First-principles data

Lu2TeH4 in R-3m
functional: DFT (r2SCAN)
atomic volume: 13 A^3/atom

NaLi$_{2}$MoF$_{6}$ in R$\bar{3}$, rhombohedral, uniaxially strained by -3% along [0001]
functional: hybrid DFT (HSE06)
atomic volume: 12 A^3/atom